First-principles data

Compound	Case	Functional	Shortest bond of N (at its best place at the wall) [Å]	Bader charge of N (at its best place at the wall) [e]	Shortest bond of N (in its preferred domain) [Å]	Bader charge of N (in its preferred domain) [e]
N in place of O at the 180° domain wall on (010) in polar orthorhombic (Pca21) Hf0.5Zr0.5O2	with the tetragonal pattern reversed and the polar layers in register, which is locally Pbca, cations ordered in planes that alternate along c, charge -1, defect at (0.25, 0.75, 0.25) of the non-polar parent's cell, 3-fold O site, one defect per 53 Å² of wall	r2SCAN+rVV10	2.01	-1.69	2.00	-1.69